Calculated properties

RbLaIrO4 (#107) by BLYP (remark: doubtful: it includes the strain energy of another functional's geometry) => formation energy from the elements -1.86 eV atom⁻¹
In3Ga2AlP6 (#8) by GGA-PBEsol => electron effective mass m* 0.16 m0
ordered Sn0.25Ge0.25Si0.5O2 (#47) by GGA-PBE => volume per atom 9.7 A^3/atom
Ta3V3GaGe (#146), pressure: 5 GPa by GGA-PBEsol => (V − V0)/V0 -2.447 %
YInAlN3 (C2/m) by GGA-PBEsol => a 14.08 Å, unit cell dimension b 3.281 Å, lattice parameter c 6.430 Å, density 6.288 g/cm^3, average distance from each atom to its closest neighbor 2.141 Å, conventional unit-cell parameter β 104.2 deg
Y6ScInN8 (C2/m) by PBEsol0 => calculated band-gap energy 2.00 eV
SbGaS2Te (#44), pressure: 1 GPa by WC => calculated band-gap energy 0.00 eV
ordered Mg0.5Zn0.5O (#156), +1.5% equibiaxial strain in (0001), other strain components zero by PET-OMat-S+D3(BJ) (machine-learned potential) => strain energy 4.732 meV/atom, ⟨σ∥⟩ (tension positive) 4.122 GPa